Relaxed structures from a DFT study of a free-standing (111) film of 6 cation layers cut from polar orthorhombic (Pca21) HfO2; polar axis c, with 1 × (OH⁻ added on the positive face and H⁺ added on the negative face), doped with 2 Gd for Hf and 1 O vacancy per 45 Å² cell

They can include metastable forms, forms that only their symmetry keeps from distorting, and reference structures, such as a clean host or a free molecule. Many lattices were held, and may come from another functional. Learned potentials proposed many of the starting structures, and made any amorphous part.

A film (2 Gd, 2 H, 22 Hf and 48 O atoms), relaxed in r2SCAN+rVV10:
74
Lattice="7.1084 0 0 3.5377 6.319 0 0 0 32.7" pbc="T T F"
H 5.635 5.289 6.98
O 5.634 4.543 7.589
O 0.722 0.335 8.054
O 8.661 5.663 8.07
O 3.615 2.532 8.241
Hf 3.572 4.852 8.722
Hf 5.206 1.271 8.988
Hf 1.809 1.714 8.997
O 6.843 2.566 8.991
Hf 7.123 4.613 9.1
O 3.321 0.305 9.617
O 9.035 3.714 9.769
O 5.007 4.638 10.078
O 6.307 0.003 10.232
O 4.602 2.032 10.901
O 1.562 1.404 11.001
O 7.193 4.604 11.281
Hf 3.444 0.451 11.755
Hf 8.762 3.345 11.929
Hf 5.313 3.68 11.867
Hf 7.114 0.217 12.05
O 3.32 4.451 12.186
O 6.904 2.279 12.548
O 5.433 5.728 12.741
O 5.113 0.178 12.858
O 2.824 1.987 13.098
O 8.123 4.033 13.868
O 5.117 3.397 13.954
O 7.19 0.288 14.276
Hf 6.972 2.446 14.674
Hf 8.868 5.679 14.795
Hf 5.188 5.326 14.88
O 3.337 0.131 15.035
Hf 3.547 2.236 14.983
O 3.329 4.277 15.503
O 5.405 1.411 15.656
O 1.557 2.161 15.771
O 6.369 3.994 16.042
O 4.566 6.02 16.824
O 8.666 5.409 16.886
O 3.624 2.291 17.219
Hf 3.403 4.455 17.635
Hf 1.757 1.366 17.716
Hf 5.192 1.009 17.816
O 6.881 2.122 17.933
Hf 7.086 4.229 17.906
O 6.857 6.276 18.405
O 8.936 3.412 18.578
O 5.111 4.137 18.709
O 9.884 6.001 19.01
O 1.54 1.103 19.818
O 4.598 1.675 19.786
O 7.165 4.277 20.159
Hf 3.399 0.097 20.515
Hf 8.728 2.979 20.735
Hf 5.279 3.402 20.665
O 3.314 4.114 20.829
Hf 10.552 6.277 20.913
O 6.833 2.057 21.357
O 5.323 5.477 21.486
O 8.531 5.945 21.704
O 2.879 1.536 21.937
O 5.024 3.284 22.838
O 8.664 3.436 22.803
O 6.991 0.14 23.08
Gd 6.855 2.293 23.629
Hf 3.356 2.416 23.647
Hf 8.771 5.379 23.685
Gd 5.118 5.334 23.812
O 4.713 1.038 24.325
O 7.077 4.597 24.49
O 3.234 4.287 24.603
O 1.78 1.345 24.784
H 2.003 1.344 25.72

A film (2 Gd, 2 H, 22 Hf and 48 O atoms), relaxed in r2SCAN+rVV10:
74
Lattice="7.1084 0 0 3.5377 6.319 0 0 0 32.5" pbc="T T F"
H 5.636 5.301 7.025
O 5.635 4.555 7.634
O 0.721 0.347 8.1
O 8.661 5.674 8.114
O 3.617 2.543 8.284
Hf 3.574 4.864 8.768
Hf 5.207 1.283 9.033
Hf 1.81 1.726 9.041
O 6.844 2.577 9.038
Hf 7.125 4.624 9.144
O 3.323 0.316 9.661
O 9.037 3.725 9.814
O 5.008 4.652 10.125
O 6.307 0.014 10.277
O 4.602 2.044 10.946
O 1.564 1.415 11.045
O 7.195 4.616 11.325
Hf 3.445 0.462 11.799
Hf 5.316 3.691 11.913
Hf 8.764 3.356 11.972
Hf 7.119 0.228 12.095
O 3.322 4.462 12.233
O 6.907 2.29 12.591
O 5.436 5.737 12.786
O 5.116 0.189 12.9
O 2.823 1.997 13.143
O 8.123 4.043 13.911
O 5.121 3.406 13.999
O 7.195 0.3 14.317
Hf 6.976 2.458 14.719
Hf 8.873 5.688 14.832
Hf 5.192 5.337 14.927
Hf 3.548 2.246 15.027
O 3.342 0.141 15.079
O 3.332 4.289 15.54
O 5.409 1.417 15.694
O 1.558 2.175 15.823
O 6.367 4.002 16.091
O 8.663 5.404 16.923
O 4.562 6.036 16.864
O 3.626 2.302 17.255
Hf 3.4 4.463 17.672
Hf 5.198 1.011 17.838
Hf 1.758 1.379 17.771
O 6.882 2.135 17.978
Hf 7.095 4.234 17.956
O 6.859 6.284 18.443
O 8.942 3.418 18.643
O 5.107 4.169 18.752
O 9.897 6.013 19.033
O 4.611 1.686 19.776
O 1.537 1.11 19.883
O 7.154 4.279 20.217
Hf 3.417 0.113 20.551
Hf 5.269 3.382 20.673
Hf 8.725 2.977 20.833
O 3.306 4.143 20.888
Hf 10.526 6.287 20.948
O 6.807 2.058 21.411
O 5.35 5.495 21.615
O 8.57 6.011 21.686
O 2.979 1.605 21.913
O 4.979 3.294 22.806
O 8.619 3.326 22.959
O 7.076 0.137 23.143
Gd 6.757 2.277 23.705
Hf 3.331 2.383 23.706
Hf 4.985 5.188 23.688
Gd 8.688 5.424 23.86
O 4.781 1.26 24.527
O 6.685 4.592 24.525
O 3.447 4.244 24.65
O 1.94 0.949 24.674
H 2.423 0.706 25.475

A film (2 Gd, 2 H, 22 Hf and 48 O atoms), relaxed in r2SCAN+rVV10:
74
Lattice="7.1084 0 0 3.5377 6.319 0 0 0 32.8" pbc="T T F"
H 5.619 5.205 7.024
O 5.618 4.46 7.635
O 0.704 0.252 8.101
O 8.643 5.58 8.116
O 3.598 2.449 8.287
Hf 3.555 4.769 8.768
Hf 5.189 1.188 9.034
Hf 1.791 1.631 9.043
O 6.827 2.483 9.038
Hf 7.106 4.53 9.145
O 3.304 0.222 9.663
O 9.018 3.631 9.816
O 4.99 4.554 10.123
O 9.828 6.239 10.278
O 4.586 1.948 10.947
O 1.545 1.322 11.047
O 7.175 4.522 11.327
Hf 3.426 0.368 11.801
Hf 5.295 3.598 11.913
Hf 8.743 3.263 11.975
Hf 7.095 0.135 12.098
O 3.302 4.368 12.232
O 6.887 2.197 12.595
O 5.414 5.645 12.786
O 5.094 0.096 12.905
O 2.807 1.905 13.143
O 8.101 3.951 13.916
O 5.1 3.314 13.999
O 7.172 0.206 14.325
Hf 6.952 2.364 14.721
Hf 8.849 5.594 14.845
Hf 5.17 5.242 14.926
Hf 3.529 2.154 15.025
O 3.318 0.048 15.082
O 3.311 4.194 15.545
O 5.385 1.327 15.7
O 1.539 2.079 15.814
O 6.34 3.909 16.098
O 8.639 5.319 16.932
O 4.552 5.934 16.871
O 3.603 2.21 17.262
Hf 3.389 4.366 17.679
Hf 1.736 1.288 17.754
Hf 5.172 0.926 17.855
O 6.865 2.037 17.969
Hf 7.046 4.142 17.972
O 6.842 6.199 18.454
O 8.915 3.335 18.641
O 5.075 4.065 18.79
O 9.872 5.911 19.035
O 4.609 1.601 19.816
O 1.516 1.019 19.856
O 7.119 4.184 20.224
Hf 3.375 0.043 20.551
Hf 8.703 2.911 20.784
Hf 5.255 3.298 20.788
O 3.294 4.054 20.915
Hf 10.56 6.188 20.907
O 6.83 1.923 21.419
O 5.332 5.426 21.578
O 8.509 5.884 21.711
O 2.914 1.568 21.917
O 8.49 3.415 22.849
O 5.066 3.184 22.949
O 10.484 6.27 23.087
Gd 6.872 2.057 23.704
Hf 8.811 5.29 23.653
Hf 3.251 2.237 23.763
Gd 5.079 5.258 23.881
O 4.688 0.847 24.351
O 1.765 1.164 24.573
O 3.19 4.177 24.631
O 7.109 4.437 24.857
H 7.197 4.713 25.776

A film (2 Gd, 2 H, 22 Hf and 48 O atoms), relaxed in r2SCAN+rVV10:
74
Lattice="7.1084 0 0 3.5377 6.319 0 0 0 32.9" pbc="T T F"
H 5.616 4.984 6.99
O 5.625 4.215 7.571
O 8.651 5.324 8.048
O 4.264 6.317 8.03
O 3.602 2.22 8.217
Hf 3.572 4.519 8.705
Hf 5.21 0.948 8.938
O 6.854 2.236 8.91
Hf 1.795 1.4 8.963
Hf 7.106 4.276 9.085
O 6.843 6.301 9.568
O 1.915 3.399 9.767
O 5.005 4.294 10.073
O 9.853 5.99 10.183
O 4.678 1.68 10.845
O 1.543 1.114 10.978
O 7.148 4.253 11.288
Hf 3.435 0.13 11.682
Hf 8.749 3.016 11.91
Hf 5.265 3.363 11.894
Hf 10.579 6.243 12.017
O 3.325 4.146 12.159
O 6.845 1.983 12.499
O 5.386 5.553 12.747
O 8.554 5.952 12.815
O 3.087 1.718 12.955
O 8.385 3.394 14.007
O 5.316 3.308 14.085
O 6.992 0.135 14.217
Hf 6.903 2.108 14.689
Hf 8.788 5.349 14.828
Hf 3.379 2.286 14.88
Hf 5.029 5.319 14.908
O 3.326 4.248 15.212
O 1.825 1.092 15.384
O 4.933 1.08 15.358
O 6.923 4.939 15.569
O 6.921 2.42 16.738
O 4.846 5.33 16.976
O 8.951 5.31 16.988
O 3.388 2.507 17.122
Hf 6.991 4.433 17.613
Gd 1.584 1.217 17.765
Gd 5.155 1.25 17.808
Hf 3.346 4.358 18.119
O 6.924 6.241 18.575
O 8.547 3.459 18.696
O 5.388 3.625 18.689
O 6.855 0.063 18.896
O 4.75 1.588 20.041
O 1.698 1.257 20.063
O 3.366 4.182 20.344
O 7.111 4.429 20.521
Hf 3.426 0.203 20.702
Hf 5.359 3.396 20.786
Hf 7.112 0.13 20.905
Hf 8.701 3.161 20.895
O 6.921 2.066 21.542
O 5.212 5.498 21.607
O 8.788 6.028 21.718
O 2.968 1.897 22.062
O 5.16 3.281 22.888
O 8.223 3.754 22.913
O 0.1 0.158 23.26
Hf 5.116 5.106 23.718
Hf 8.868 5.568 23.681
Hf 7.012 2.224 23.763
O 6.848 6.155 23.854
Hf 3.412 2.117 23.967
O 5.253 1.239 24.499
O 3.295 4.248 24.462
O 1.589 1.846 24.767
O 6.266 3.794 25.076
H 6.681 4.023 25.91

A film (2 Gd, 2 H, 22 Hf and 48 O atoms), relaxed in r2SCAN+rVV10:
74
Lattice="7.1084 0 0 3.5377 6.319 0 0 0 32.9" pbc="T T F"
H 5.602 5.099 7.004
O 5.613 4.334 7.59
O 0.697 0.111 8.066
O 8.645 5.439 8.078
O 3.589 2.338 8.248
Hf 3.552 4.63 8.738
O 6.838 2.352 8.938
Hf 5.202 1.058 8.97
Hf 1.779 1.509 8.992
Hf 7.09 4.392 9.106
O 3.292 0.098 9.587
O 9.004 3.507 9.785
O 5.011 4.41 10.085
O 9.824 6.118 10.238
O 4.649 1.799 10.877
O 1.52 1.21 11.007
O 7.142 4.378 11.319
Hf 3.417 0.233 11.705
Hf 8.74 3.123 11.924
Hf 5.239 3.481 11.903
Hf 7.014 0.049 12.085
O 3.309 4.278 12.113
O 6.828 2.126 12.544
O 5.393 5.678 12.817
O 8.508 6.095 12.897
O 3.052 1.817 12.973
O 8.593 3.556 14.008
O 5.043 3.463 14.081
O 6.954 0.073 14.286
Gd 6.85 2.295 14.828
Hf 3.309 2.407 14.869
Hf 8.74 5.439 14.891
Hf 4.997 5.382 14.967
O 4.783 1.128 15.462
O 1.817 1.197 15.482
O 3.248 4.312 15.691
O 6.896 4.675 15.662
O 4.931 5.512 17.009
O 8.797 5.584 17.06
O 6.653 2.357 17.212
O 3.537 2.432 17.334
Gd 1.559 1.305 17.843
Hf 6.887 4.459 17.8
Hf 5.071 1.156 17.853
Hf 3.332 4.45 17.878
O 3.398 0.02 18.628
O 8.636 3.57 18.638
O 6.718 0.064 18.934
O 5.162 4.047 18.864
O 4.741 1.709 19.88
O 1.64 1.3 20.097
O 7.104 4.443 20.417
Hf 3.424 0.264 20.719
O 3.299 4.286 20.729
Hf 5.306 3.455 20.835
Hf 7.112 0.124 20.947
Hf 8.684 3.212 20.925
O 6.863 2.103 21.565
O 5.304 5.579 21.664
O 8.707 6.191 21.751
O 2.994 1.905 22.07
O 5.131 3.342 22.934
O 8.173 3.827 22.89
O 7.182 0.179 23.244
Hf 8.842 5.614 23.697
Hf 6.973 2.266 23.755
Hf 5.105 5.163 23.763
Hf 3.408 2.157 23.984
O 6.838 6.2 23.977
O 5.253 1.283 24.513
O 3.261 4.295 24.485
O 1.562 1.896 24.734
O 6.246 3.821 25.1
H 6.715 4.077 25.896

A film (2 Gd, 2 H, 22 Hf and 48 O atoms), relaxed in r2SCAN+rVV10:
74
Lattice="7.1084 0 0 3.5377 6.319 0 0 0 32.9" pbc="T T F"
H 5.616 5.157 7.023
O 5.63 4.391 7.608
O 0.715 0.168 8.083
O 8.658 5.5 8.099
O 3.602 2.397 8.272
Hf 3.565 4.692 8.761
Hf 5.212 1.118 8.996
Hf 1.791 1.568 9.011
O 6.85 2.41 8.962
Hf 7.103 4.45 9.124
O 3.305 0.156 9.611
O 9.016 3.565 9.806
O 5.028 4.471 10.105
O 9.841 6.177 10.256
O 4.661 1.856 10.91
O 1.533 1.268 11.025
O 7.158 4.436 11.342
Hf 3.425 0.285 11.727
Hf 8.756 3.178 11.947
Hf 5.26 3.544 11.927
Hf 7.029 0.106 12.106
O 3.324 4.33 12.13
O 6.853 2.191 12.574
O 5.396 5.736 12.844
O 8.525 6.149 12.909
O 3.043 1.849 13.008
O 8.644 3.601 14.045
O 5.051 3.52 14.089
O 6.974 0.153 14.296
Gd 6.873 2.355 14.852
Hf 3.36 2.479 14.879
Hf 8.751 5.497 14.899
Hf 5.01 5.47 15.01
O 4.837 1.198 15.477
O 1.848 1.308 15.594
O 6.86 4.77 15.56
O 3.315 4.376 15.706
O 8.784 5.598 17.031
O 4.786 5.797 17.094
O 6.853 2.118 17.309
O 3.526 2.424 17.271
Hf 1.764 1.403 17.796
Hf 5.111 1.128 17.884
Gd 6.903 4.419 17.899
Hf 3.306 4.514 17.868
O 3.316 0.195 18.574
O 8.822 3.395 18.705
O 4.955 4.082 18.934
O 9.918 6.194 19.095
O 1.478 1.19 19.937
O 4.664 1.742 19.905
O 7.083 4.421 20.315
Hf 3.36 0.255 20.687
Hf 8.628 3.136 20.911
Hf 5.249 3.451 20.856
Hf 7.032 0.056 20.999
O 3.223 4.247 21.001
O 6.821 2.068 21.558
O 5.294 5.545 21.676
O 8.587 6.215 21.785
O 2.808 1.799 22.05
O 5.032 3.258 22.931
O 8.031 3.813 22.871
O 7.105 0.125 23.25
Hf 8.744 5.561 23.7
Hf 6.888 2.218 23.754
Hf 5.021 5.093 23.761
Hf 3.318 2.088 23.967
O 6.737 6.156 24.035
O 5.168 1.23 24.514
O 3.171 4.231 24.469
O 1.477 1.882 24.731
O 6.144 3.76 25.102
H 6.632 4.044 25.877

A film (2 Gd, 2 H, 22 Hf and 48 O atoms), relaxed in r2SCAN+rVV10:
74
Lattice="7.1084 0 0 3.5377 6.319 0 0 0 32.9" pbc="T T F"
H 5.542 4.998 6.999
O 5.551 4.228 7.579
O 0.649 0.01 8.036
O 8.578 5.333 8.054
O 3.529 2.232 8.222
Hf 3.497 4.53 8.711
Hf 5.137 0.958 8.944
O 6.78 2.248 8.917
Hf 1.721 1.411 8.969
Hf 7.033 4.288 9.093
O 6.769 6.313 9.571
O 8.951 3.409 9.775
O 4.93 4.307 10.08
O 9.777 6.001 10.191
O 4.602 1.692 10.85
O 1.468 1.122 10.982
O 7.075 4.267 11.295
Hf 3.361 0.14 11.686
Hf 8.676 3.024 11.917
Hf 5.19 3.374 11.898
Hf 10.502 6.258 12.026
O 3.25 4.16 12.174
O 6.773 2.004 12.499
O 5.311 5.566 12.755
O 8.479 5.963 12.822
O 3.009 1.723 12.96
O 8.347 3.39 14.024
O 5.216 3.317 14.082
O 6.918 0.152 14.225
Hf 6.819 2.131 14.699
Hf 8.707 5.37 14.838
Hf 3.286 2.308 14.882
Hf 4.963 5.339 14.905
O 3.256 4.28 15.295
O 1.758 1.09 15.414
O 4.841 1.095 15.359
O 6.846 4.925 15.527
O 6.841 2.435 16.712
O 4.855 5.302 17.003
O 8.824 5.341 16.995
O 3.303 2.516 17.126
Hf 6.85 4.446 17.623
Gd 1.522 1.27 17.823
Gd 5.075 1.272 17.834
Hf 3.268 4.388 17.973
O 6.832 6.268 18.585
O 5.36 3.48 18.732
O 8.353 3.483 18.715
O 6.86 0.178 18.788
O 3.293 4.178 19.985
O 1.717 1.37 20.228
O 4.887 1.363 20.22
O 6.856 4.475 20.617
Hf 3.305 0.171 20.78
Hf 6.866 0.307 20.79
Hf 5.079 3.419 20.847
Hf 8.63 3.421 20.86
O 6.85 2.193 21.584
O 4.822 5.504 21.566
O 8.88 5.509 21.569
O 3.305 2.644 21.914
O 3.312 0.098 22.854
O 8.305 3.624 23.148
O 6.87 0.286 23.197
O 5.404 3.623 23.163
Hf 8.631 5.602 23.65
Hf 6.861 2.249 23.661
Hf 5.074 5.602 23.65
Hf 3.313 2.513 23.868
O 1.636 1.413 24.466
O 4.987 1.407 24.468
O 3.298 4.47 24.502
O 6.857 5.064 24.998
H 6.86 5.395 25.901

A film (2 Gd, 2 H, 22 Hf and 48 O atoms), relaxed in r2SCAN+rVV10:
74
Lattice="7.1084 0 0 3.5377 6.319 0 0 0 33.1" pbc="T T F"
H 4.474 5.935 6.988
O 4.595 5.916 7.94
O 3.5 2.694 8.429
O 8.738 5.425 8.406
O 6.986 2.7 8.733
Gd 5.206 1.385 9.211
Hf 3.413 4.601 9.173
Gd 1.708 1.501 9.254
Hf 7.292 4.513 9.584
O 3.413 0.182 10.033
O 5.203 4.315 10.185
O 9.038 3.66 10.3
O 6.8 0.082 10.388
O 4.682 1.979 11.358
O 1.667 1.406 11.489
O 7.232 4.546 11.717
Hf 3.499 0.438 12.129
Hf 5.366 3.655 12.239
Hf 7.197 0.229 12.395
Hf 8.839 3.29 12.396
O 3.413 4.449 12.431
O 6.95 2.261 12.967
O 5.471 5.708 13.105
O 5.21 0.085 13.191
O 2.932 1.992 13.534
O 5.183 3.397 14.346
O 8.211 4.002 14.304
O 7.262 0.278 14.668
Hf 7.035 2.434 15.088
Hf 8.944 5.678 15.179
Hf 5.257 5.318 15.272
O 3.417 0.111 15.401
Hf 3.618 2.231 15.405
O 3.398 4.273 15.9
O 5.472 1.395 16.059
O 1.622 2.144 16.19
O 6.416 3.977 16.455
O 4.648 6.011 17.224
O 8.719 5.393 17.281
O 3.688 2.273 17.626
Hf 3.47 4.439 18.027
Hf 1.82 1.36 18.136
Hf 5.256 0.988 18.213
Hf 7.145 4.224 18.324
O 6.942 2.113 18.356
O 6.931 6.267 18.839
O 9.003 3.408 19.003
O 5.155 4.14 19.128
O 9.981 5.987 19.381
O 1.629 1.095 20.245
O 4.661 1.666 20.165
O 7.213 4.275 20.556
Hf 3.465 0.121 20.951
Hf 5.363 3.333 21.077
Hf 8.774 3.018 21.203
Hf 3.587 6.245 21.247
O 3.375 4.114 21.296
O 6.922 1.938 21.794
O 5.428 5.411 21.925
O 8.709 6.084 22.03
O 2.912 1.664 22.344
O 8.14 3.689 23.122
O 5.163 3.125 23.161
O 3.661 6.314 23.492
Hf 8.867 5.437 23.949
Hf 7 2.084 23.994
Hf 5.144 4.952 24.004
Hf 3.432 1.957 24.24
O 6.858 6.015 24.305
O 3.291 4.102 24.712
O 5.291 1.095 24.763
O 1.587 1.763 24.991
O 6.246 3.617 25.348
H 6.746 3.911 26.112

A film (2 Gd, 2 H, 22 Hf and 48 O atoms), relaxed in r2SCAN+rVV10:
74
Lattice="7.1084 0 0 3.5377 6.319 0 0 0 33" pbc="T T F"
H 4.848 5.748 6.997
O 4.987 5.672 7.946
O 8.922 5.725 8.234
O 3.728 2.61 8.458
O 6.814 2.361 8.624
Hf 3.394 4.616 9.125
Hf 5.223 1.263 9.226
Gd 1.748 1.504 9.177
Gd 7.056 4.536 9.217
O 3.489 0.283 9.95
O 9.001 3.632 10.076
O 6.683 0.099 10.317
O 5.034 4.493 10.268
O 4.817 1.966 11.183
O 1.651 1.393 11.368
O 7.203 4.551 11.618
Hf 3.505 0.426 12.032
Hf 8.794 3.317 12.238
Hf 5.365 3.669 12.159
Hf 7.192 0.229 12.32
O 3.366 4.459 12.363
O 6.965 2.26 12.882
O 5.467 5.728 13.024
O 5.199 0.117 13.102
O 2.967 2.011 13.378
O 8.217 4.007 14.189
O 5.186 3.415 14.252
O 7.252 0.28 14.569
Hf 7.038 2.446 14.988
Hf 8.938 5.677 15.077
Hf 5.256 5.332 15.179
O 3.414 0.126 15.295
Hf 3.615 2.241 15.275
O 3.397 4.279 15.799
O 5.467 1.409 15.949
O 1.629 2.145 16.072
O 6.428 3.994 16.35
O 4.647 6.022 17.122
O 8.721 5.406 17.176
O 3.688 2.284 17.515
Hf 3.471 4.448 17.922
Hf 1.826 1.372 18.028
Hf 5.257 1.004 18.101
O 6.947 2.124 18.242
Hf 7.149 4.236 18.22
O 6.932 6.28 18.731
O 9.005 3.418 18.895
O 5.159 4.15 19.019
O 9.98 5.999 19.274
O 1.631 1.106 20.136
O 4.662 1.68 20.056
O 7.216 4.288 20.448
Hf 3.467 0.134 20.842
Hf 5.365 3.345 20.969
Hf 8.776 3.029 21.095
Hf 3.588 6.257 21.138
O 3.376 4.126 21.186
O 6.924 1.951 21.684
O 5.429 5.423 21.816
O 8.711 6.097 21.922
O 2.913 1.676 22.236
O 8.142 3.701 23.013
O 5.165 3.137 23.053
O 0.125 0.008 23.385
Hf 8.869 5.449 23.84
Hf 7.002 2.096 23.884
Hf 5.146 4.965 23.895
Hf 3.434 1.97 24.132
O 6.86 6.029 24.193
O 3.294 4.114 24.604
O 5.293 1.107 24.654
O 1.589 1.776 24.882
O 6.249 3.63 25.238
H 6.749 3.922 26.003

A film (2 Gd, 2 H, 22 Hf and 48 O atoms), relaxed in r2SCAN+rVV10:
74
Lattice="7.1084 0 0 3.5377 6.319 0 0 0 32.9" pbc="T T F"
H 5.704 5.695 6.977
O 5.41 5.596 7.888
O 8.567 5.679 8.226
O 3.595 2.333 8.316
O 6.684 2.556 8.643
Gd 3.413 4.536 8.857
Gd 1.621 1.426 9.137
Hf 5.098 1.248 9.163
Hf 7.077 4.543 9.332
O 3.434 0.19 9.987
O 8.83 3.573 9.965
O 6.732 0.206 10.159
O 5.178 4.425 10.164
O 4.7 1.961 11.114
O 1.654 1.375 11.331
O 7.213 4.547 11.552
Hf 3.473 0.416 12.025
Hf 8.785 3.293 12.142
Hf 5.347 3.645 12.061
Hf 7.166 0.214 12.19
O 3.349 4.446 12.165
O 6.925 2.251 12.774
O 5.425 5.688 12.939
O 5.209 0.103 13.016
O 2.933 2.023 13.332
O 8.2 3.999 14.095
O 5.16 3.4 14.174
O 7.242 0.274 14.479
Hf 7.022 2.434 14.89
Hf 8.928 5.668 14.995
Hf 5.236 5.317 15.094
O 3.401 0.112 15.185
Hf 3.602 2.235 15.213
O 3.377 4.273 15.72
O 5.456 1.395 15.871
O 1.606 2.139 15.997
O 6.413 3.982 16.264
O 4.632 6.012 17.04
O 8.701 5.397 17.094
O 3.67 2.274 17.438
Hf 3.452 4.441 17.845
Hf 1.802 1.364 17.948
Hf 5.239 0.993 18.023
Hf 7.129 4.227 18.135
O 6.926 2.116 18.17
O 6.914 6.271 18.651
O 8.986 3.411 18.815
O 5.14 4.141 18.938
O 9.964 5.99 19.193
O 4.644 1.67 19.977
O 1.613 1.097 20.057
O 7.198 4.278 20.367
Hf 3.449 0.124 20.761
Hf 5.348 3.335 20.888
Hf 8.758 3.021 21.015
O 3.359 4.117 21.106
Hf 3.572 6.247 21.06
O 6.906 1.941 21.604
O 5.412 5.413 21.736
O 8.694 6.087 21.841
O 2.895 1.667 22.156
O 8.125 3.692 22.933
O 5.148 3.128 22.972
O 3.646 6.317 23.305
Hf 6.985 2.086 23.804
Hf 5.129 4.954 23.815
Hf 8.852 5.44 23.76
Hf 3.416 1.96 24.051
O 6.843 6.019 24.112
O 3.276 4.105 24.524
O 5.276 1.098 24.574
O 1.572 1.766 24.802
O 6.232 3.62 25.159
H 6.732 3.912 25.923
